Calculated properties

When Mo on Al's site in Al5Mo (R-3c) (the 12c Al site) is calculated with r2SCAN + dilute-defect thermodynamics (remark: not checked against measurements), the low-temperature effective formation energy at exact stoichiometry is 2.32 eV.

We ran PBEsol + dilute-defect thermodynamics on Si on Ti's site in TiSi2 (Fddd) (with a the shortest axis and c the longest) (remark: not checked against measurements) and found that its low-temperature effective formation energy at exact stoichiometry is 2.82 eV.

We ran PBEsol + dilute-defect thermodynamics on the Pt self-interstitial ($\mathrm{Pt_{i}}$) in Pt-Al compound PtAl$_2$ (Fm-3m) (remark: not checked against measurements) and found that its low-temperature effective formation energy at exact stoichiometry is 0.40 eV.

We ran r2SCAN + dilute-defect thermodynamics on a vanadium monovacancy ($\mathrm{v_{V}}$) in VSi$_2$ (vanadium silicide) (P6$_2$22) (remark: not checked against measurements) and found that its low-temperature effective formation energy at exact stoichiometry is 2.11 eV.